| crystal | symmetry | functional | average distance from Cu to its 11 nearest neighbors [Å] | average distance from Pd to its 11 nearest neighbors [Å] |
|---|---|---|---|---|
| CuPd5In2SnSb | Pm | r²SCAN | 2.897 | 2.843 |
| Cu3Pd3In2SnSb | Pm | r²SCAN | 2.798 | 2.820 |